Simulation summary

formula  system  theory  remark  A_iso(¹⁷⁵Lu) [MHz]  anisotropic ¹⁷⁵Lu hyperfine constant b (A∥ = a + 2b) [MHz]
monoclinic hafnia  Lu_Hf–Sc_Hf pair, charge -1, spin 1/2, about C1 symmetry, nucleus: Lu with 7 O at 2.14 to 2.33 Å, part of the defect, 2.24 Å from the atom with the most spin  DD-PBE0 on HSE06 geometries  this charge is never the stable one; the isotropic part lacks core polarization  -34.3  1.30